Computed values

## Sn2ZnO3 (tin zinc oxide) (space group No. 31), freestanding sheet, 1-layer slab
HLE16 results
mean electron mass: 0.77 m_e

## MnZnF4 (manganese zinc fluoride) (space group No. 14), (010) facet, 9.6 Å thick film
HSE06 hybrid DFT results
remark: not the ground state
ionization energy: 7.84 eV

## Ca2Mg3Au2Ga (space group Cm)
SevenNet-0 (machine-learned potential) results
lowest optical phonon at the zone centre (negative if imaginary): 44.55 cm⁻¹

## wurtzite CdSe (space group P63mc), (10-10) surface, 3.7 Å film
r²SCAN+D4 results
remark: doubtful: it includes the strain energy of another functional's geometry
surface energy: 0.36 J/m2

## intermetallic Sr6ZnBi2 (space group No. 189)
DFT (PBEsol) results
volume: 37.2 Å³/atom

## intermetallic CoPdNi (space group No. 156), Au-for-Pd substitution (Au_Pd) (site 1 of 4), 8.33% Au-doped
DFT (PBEsol) results
density of states within about 0.4 eV of the Fermi level: 1.193 states/eV per atom
spin polarisation near the Fermi level: -61.44 %
net spin moment of the cell: 32.25 μB
largest spin moment on one atom: 1.842 μB

## Sc2AsSb (space group No. 194), neutral Li interstitial defect (Li_i), relative to the pure elements, supercell of 32 atoms
HSE06 hybrid DFT results
remark: doubtful: it includes the strain energy of another functional's geometry
defect formation energy: -0.20 eV

## barium titanium selenide (space group No. 156), As-for-Se substitution (As_Se) (9-fold site), 16.7% As-doped
WC results
remark: doubtful
net spin moment of the cell: 0.282 μB
largest spin moment on one atom: 0.089 μB

## InGaSb2 (indium gallium antimonide) (space group No. 160), Cd-for-In substitution (Cd_In) (site 2 of 2), on 1 of 8 sublattice sites
DFT (PBEsol) results
substitution energy: 0.35 eV

## intermetallic AuAg5 (101) surface (space group No. 123), 11.2 Å thick film
SCAN+rVV10 results
remark: doubtful
density of states within about 0.2 eV of the Fermi level: 0.250 states/eV per atom

## K2LaReN4 (space group I-4)
HSE06 hybrid DFT results
volume: 20.5 Å³/atom

## AcRhH6 (space group R-3m), Ni substituting for Rh, 1 in 4
DD-r²SCANH results
remark: doubtful
net spin moment of the cell: 0.250 μB
largest spin moment on one atom: 0.122 μB